Simulation summary

Ba<sub>2</sub>MgAs<sub>2</sub> (Cmc2<sub>1</sub>), Mg-site Al, in the growth that favours it most; r²SCAN+rVV10 with HSE06 band edges; formation energy with the Fermi level at midgap 0.28 eV
Ga<sub>4</sub>SnO<sub>7</sub> (Pmn2<sub>1</sub>), O vacancy, site 4b at 0.14 0.18 0.65, in the growth that favours it most; r²SCAN with HSE06 band edges (remark: further charges may be stable); formation energy with the Fermi level at midgap 0.45 eV
Zr<sub>3</sub>O<sub>3</sub>N<sub>2</sub> (Cmcm), H interstitial, in the growth that favours it most; r²SCAN with HSE06 band edges (remark: further charges may be stable); formation energy with the Fermi level at midgap 0.66 eV
C<sub>8</sub>H<sub>13</sub>CdCl<sub>2</sub>N<sub>5</sub>O<sub>4</sub> (P-1), O-site F, site 2i at 0.22 0.92 0.41, in equilibrium with the phases into which the crystal would decompose; r²SCAN+rVV10 with HSE06 band edges (remark: further charges may be stable); formation energy with the Fermi level at midgap 2.03 eV
chalcostibite CuSbS2 (Pnma), Sb on Cu's site, in the growth that favours it most; r²SCAN+rVV10 with HSE06 band edges (remark: further charges may be stable); formation energy with the Fermi level at midgap 2.22 eV
BaSi7N10 (Pc), K on Ba's site, in the growth that favours it most; r²SCAN with HSE06 band edges (remark: further charges may be stable); formation energy with the Fermi level at midgap 0.11 eV
thoreaulite (SnTa<sub>2</sub>O<sub>6</sub>), Sn-site In, in the growth that favours it most; r²SCAN with HSE06 band edges; formation energy with the Fermi level at midgap 0.94 eV
La<sub>3</sub>CuSiS<sub>7</sub> (P6<sub>3</sub>), La on the Cu site, in the growth that favours it most; r²SCAN with HSE06 band edges (remark: further charges may be stable); formation energy with the Fermi level at midgap 2.00 eV
Zn2Si2As3P (C2), interstitial H, in the growth that favours it most; r²SCAN with HSE06 band edges; formation energy with the Fermi level at midgap 1.85 eV
BaCuSeF (P4/nmm), Se-site Br, in the growth that favours it most; r²SCAN with HSE06 band edges; formation energy with the Fermi level at midgap 1.77 eV
ScAsS3 (Pnma), interstitial H, in the growth that favours it most; r²SCAN+rVV10 with HSE06 band edges; formation energy with the Fermi level at midgap 0.54 eV
B1 lead(II) telluride, Pb-site Bi, in the growth that favours it most; r²SCAN+rVV10 with HSE06 band edges (remark: further charges may be stable); formation energy with the Fermi level at midgap 0.11 eV
Zn2TaN3 (Cmc21), Zn vacancy, in equilibrium with the phases into which the crystal would decompose; r²SCAN with HSE06 band edges; formation energy with the Fermi level at midgap 3.66 eV
Rb<sub>2</sub>Mg<sub>5</sub>As<sub>4</sub> (Cmcm), As-site O, site 8f at 0 0.27 0.1, in the growth that favours it most; r²SCAN+rVV10 with HSE06 band edges; formation energy with the Fermi level at midgap 2.31 eV
Cu<sub>2</sub>ZnIn<sub>2</sub>S<sub>5</sub> (Cm), H interstitial, in the growth that favours it most; r²SCAN with HSE06 band edges; formation energy with the Fermi level at midgap 1.35 eV
silver(I) fluorosulfate (AgSO<sub>3</sub>F) (P2<sub>1</sub>), O vacancy, site 2a at 0.22 0.62 0.89, in the growth that favours it most; r²SCAN with HSE06 band edges (remark: further charges may be stable); formation energy with the Fermi level at midgap 0.59 eV